We ran DFT (PBE) on Sr2ZrTiO6 (No. 38) and found that its cell length a is 8.019 Å, its lattice constant b is 5.800 Å, its c-axis length is 5.877 Å, its ρ is 4.986 g/cm³ and its average nearest-neighbour interatomic distance is 2.078 Å.
We ran DFT (PBE) on CdMnO2 (No. 166) ((0001) plane strained biaxially by +1.2%) and found that its cell length a is 3.303 Å, its c-axis length is 15.86 Å, its ρ is 6.625 g/cm³, its average nearest-neighbour interatomic distance is 2.285 Å, its distance from manganese to the closest atom in its first coordination shell is 2.247 Å and its distance from manganese to the furthest atom in its first coordination sphere is 2.247 Å.
We ran DFT (PBE) on Mn2Fe2PdNi3 (No. 47) (-0.75% [010] uniaxial strain) and found that its cell length a is 3.553 Å, its lattice constant b is 3.747 Å, its c-axis length is 7.481 Å, its ρ is 8.403 g/cm³, its average nearest-neighbour interatomic distance is 2.542 Å and its distance from nickel to the closest atom in its first coordination shell is 2.517 Å.
When Pb3Zr2TiO9 (No. 6) is calculated with r2SCAN meta-GGA, the cell length a is 4.242 Å, the lattice constant b is 4.074 Å, the c-axis length is 12.22 Å, the ρ is 7.829 g/cm³, the average nearest-neighbour interatomic distance is 2.053 Å and the cell angle beta (conventional cell) is 91.06 °.